First-principles data

Task: estimate the HSE06 result for trigonal Ti3LiS6 [No. 164] (r2SCAN-optimized geometry) (remark: without dispersion, so weakly bound layers or chains may lie too far apart).
Answer: ρ₀λ product along a (constant mean free path approximation) 21.1 ×10⁻¹⁶ Ω m², ρ₀λ product along c (constant mean free path approximation) 2520 ×10⁻¹⁶ Ω m² and resistivity scaling figure of merit ρλ (constant-λ approximation, from orientation-averaged σ) 31.6 ×10⁻¹⁶ Ω m²